Calculated properties

Formula, System, Theory, Remark, Result
vacant In site near the interface of HfO2 with In-terminated InAs(001), "3.5 Å into the InAs from interface 2, the lower cation-terminated (001) face of InAs against HfO2, at a site bonded to 4 As", HISS, one site in one model; one charge is only metastable; a nearby site is lower; a lower state of another sort isn't counted; not converged with the cell's size; the same calculation in HSE06 missed its lab check, "trap energy ET − EV for the -1/-3 transition, with respect to the InAs valence band 0.89 eV"
H_i near the Al2O3/InAs(001) interface with In termination, "2.1 Å into the InAs from interface 2, the lower cation-terminated (001) face of InAs against Al2O3, bonded to 1 As at charge +1, bonded to 1 In at charge -1", TASK, one site in one model; a metastable level in HSE06; includes a wider rearrangement of the stack; not converged with the cell's size; a charge may be bound only by the small cell; the same calculation in HSE06 missed its lab check, "trap energy ET − EV for the 0/-1 transition, with respect to the InAs valence band 0.23 eV"